[r2SCAN meta-GGA] Pa3Ni4Si4 in #71: modulus of rigidity = 76 GPa, Young's modulus E = 197 GPa
[r2SCAN+U] Mn16O3TeF24 in I222: modulus of rigidity = 21 GPa, Young's modulus E = 57 GPa
[r2SCAN meta-GGA] Tb5As4Te in Immm: modulus of rigidity = 54 GPa, Young's modulus E = 133 GPa
[r2SCAN+rVV10] Ag16Sn7TcSe16S8 in #6: modulus of rigidity = 10 GPa, Young's modulus E = 29 GPa
[r2SCAN+rVV10] zinc blende GaBi in #216: modulus of rigidity = 24 GPa, Young's modulus E = 61 GPa
[r2SCAN meta-GGA] Hf3TaRu4 in #229: modulus of rigidity = 100 GPa, Young's modulus E = 260 GPa
[r2SCAN+U] Ca3NbV12O32 in #12: modulus of rigidity = 44 GPa, Young's modulus E = 112 GPa
[r2SCAN meta-GGA] Sc7NbB24O48 in #1: modulus of rigidity = 27 GPa, Young's modulus E = 67 GPa
[r2SCAN+rVV10] SrAl2Ge2 in #164: modulus of rigidity = 45 GPa, Young's modulus E = 109 GPa
[r2SCAN+rVV10] ScTiP in #129: modulus of rigidity = 81 GPa, Young's modulus E = 202 GPa
[r2SCAN meta-GGA] La2Rh6B in Fm-3m: modulus of rigidity = 61 GPa, Young's modulus E = 162 GPa
[r2SCAN+D4] AgBiO2 in #11: modulus of rigidity = 17 GPa, Young's modulus E = 46 GPa